First-principles data

TaSnPtS<sub>6</sub> [Cm, #8] by r2SCAN+rVV10 → formation energy -0.72 eV per atom
CoNiB [Fdd2] by r2SCAN-L (remark: doubtful: it includes the strain energy of another functional's geometry) → formation energy -0.17 eV per atom
Ta<sub>2</sub>SnO<sub>6</sub> [C2/m, #12] by OFR2 (remark: doubtful: it includes the strain energy of another functional's geometry) → formation energy -2.49 eV per atom
Ir<sub>3</sub>InAl<sub>2</sub> [P4/mmm, #123] by WC (remark: doubtful: it includes the strain energy of another functional's geometry) → formation energy -0.65 eV per atom
MgZn<sub>6</sub>Ga<sub>2</sub> [Immm, #71] by r2SCAN+D3(BJ) → formation energy 0.05 eV per atom
TiNb<sub>2</sub>N<sub>3</sub> [P-6m2, #187] by mBEEF (remark: doubtful: it includes the strain energy of another functional's geometry) → formation energy -1.36 eV per atom
KHSeO3 [P-1] by DFT-PBEsol → formation energy -1.27 eV per atom; vs measured: KHSeO3 (phase not stated): formation enthalpy = -773.49 kJ/mol (polycrystal, 298.15 K, solution calorimetry)
Sc2AgAuAl2 [P3] by PET-OMAD-S (machine-learned potential) → formation energy -0.59 eV per atom
CsUO<sub>3</sub>Br [P2<sub>1</sub>/m, #11] by DFT-PBEsol → formation energy -2.70 eV per atom
orthorhombic MnCoGe by DFT-r2SCAN → formation energy -0.24 eV per atom
Zr<sub>2</sub>Fe<sub>2</sub>Cu [C2/c, #15] by r2SCAN+rVV10 → formation energy 0.13 eV per atom
InGa4BAs6 [Pm] by DFT-r2SCAN → formation energy -0.27 eV per atom
ordered ZnSe<sub>0.4</sub>Te<sub>0.6</sub> [Imm2, #44] by DFT-r2SCAN → formation energy -0.66 eV per atom
Ag<sub>2</sub>CuSn [Pm, #6] by DFT (LDA) (remark: doubtful: it includes the strain energy of another functional's geometry) → formation energy 0.06 eV per atom
ordered CaZnSi<sub>0.5</sub>Ge<sub>0.5</sub> [P-6m2, #187] by DFT-PBEsol → formation energy -0.52 eV per atom
ordered Hg<sub>0.6</sub>Zn<sub>0.4</sub>Te [Imm2, #44] by optB88-vdW (remark: doubtful: it includes the strain energy of another functional's geometry) → formation energy -0.21 eV per atom
LaZnAsN [R3m, #160] by AM05 (remark: doubtful: it includes the strain energy of another functional's geometry) → formation energy -0.75 eV per atom
Ba<sub>3</sub>Hf<sub>3</sub>As<sub>2</sub>P<sub>4</sub> [P-1, #2] by DFT (LDA) (remark: doubtful: it includes the strain energy of another functional's geometry) → formation energy -1.12 eV per atom
Ti2VGe2 [P4/mbm] by DFT-PBEsol → formation energy -0.63 eV per atom
AuSnSb [P2<sub>1</sub>3, #198] by PET-OMat-S (machine-learned potential) → formation energy -0.13 eV per atom
Pb2CdS3 [Immm] by WC (remark: doubtful: it includes the strain energy of another functional's geometry) → formation energy -0.53 eV per atom
CsCuAs [C2/m, #12] by r2SCAN+SOC (remark: doubtful: it includes the strain energy of another functional's geometry) → formation energy -0.39 eV per atom
WPt<sub>2</sub>Si<sub>3</sub> [Pmc2<sub>1</sub>, #26] by optB86b-vdW (remark: doubtful: it includes the strain energy of another functional's geometry) → formation energy -0.52 eV per atom
DyCd<sub>2</sub> [P6/mmm, #191] by BEEF-vdW (remark: doubtful: it includes the strain energy of another functional's geometry) → formation energy -0.30 eV per atom